DFT results

r2SCAN+rVV10 gives the (11-1) surface of V2Te9 (C2/c) (terminated by Te over Te and Te, from the bulk band edges) an electron affinity χ of 4.2 eV.

r2SCAN+U predicts that the (01-12) surface of CaNiC2O6 (R-3) (terminated by C over O, from the bulk band edges) has an electron affinity χ of 3.5 eV.

HSE06 predicts that the (0001) surface of antimony triselenide (R-3c) (terminated by Sb over 3 Se, from the bulk band edges) has an electron affinity χ of 4.3 eV. Measurements on Sb2Se3 (Pnma) find an electron affinity of 4.15 eV.

r2SCAN predicts that the (001) surface of potassium indium diphosphate (P2_1/c) (terminated by a half-occupied layer of O over O, from the bulk band edges) has an electron affinity χ of 2.9 eV.

HSE06 predicts that the (1-10) surface of AgP15 (P-1) (terminated by P over 2 P, 2 P, P and P, from the bulk band edges) has an electron affinity χ of 4.1 eV.

r2SCAN predicts that the (0001) surface of PbSb2O6-type strontium metaantimonate (P-31m) (terminated by a half-occupied layer of Sr over 3 O, from the bulk band edges) has an electron affinity χ of 1.5 eV.

HSE06 gives the (110) surface of Mn2Sc2O7 (Fd-3m) (ending in half a plane of O over half a plane of MnSc, half a plane of O and MnScO3, from the bulk band edges) an electron affinity χ of 4.6 eV.

HSE06 predicts that the (112) surface of Cu2Ag2O3 (I4_1/amd) (terminated by a half-occupied layer of AgCuO2 over AgCuO, from the bulk band edges) has an electron affinity χ of 4.0 eV.

HSE06 gives the (111) surface of Sc2MgO4 (Fd-3m) (terminated by a half-occupied layer of Sc over Mg, from the bulk band edges) an electron affinity χ of -0.5 eV.

r2SCAN predicts that the (211) surface of cubic ZIS (terminated by a half-occupied layer of InS2 over ZnInS2, from the bulk band edges) has an electron affinity χ of 5.5 eV.

r2SCAN gives the (100) surface of ScBiBa2O6 (Fm-3m) (terminated by Ba2O2 over BiScO4, from the bulk band edges) an electron affinity χ of 1.8 eV.

r2SCAN+U predicts that the (010) surface of MoLaO4 (C2/c) (terminated by 2 O over La, from the bulk band edges) has an electron affinity χ of 4.0 eV.

r2SCAN predicts that the (10-11) surface of Ca3CoIrO6 (R-3c) (ending in Ca over O, from the bulk band edges) has an electron affinity χ of 3.5 eV.

r2SCAN predicts that the (001) surface of ZnCa2AsN (P2_1/m) (terminated by Ca over As, from the bulk band edges) has an electron affinity χ of 1.4 eV.

HSE06 predicts that the (10-1) surface of Sc2Ba2O5 (C2/c) (terminated by Ba over 2 O, from the bulk band edges) has an electron affinity χ of -0.4 eV.

r2SCAN predicts that the (110) surface of Ti2ZrPb3O9 (Pmm2) (terminated by a half-occupied layer of O over PbTiO, 2 O and PbZrO, from the bulk band edges) has an electron affinity χ of 3.7 eV.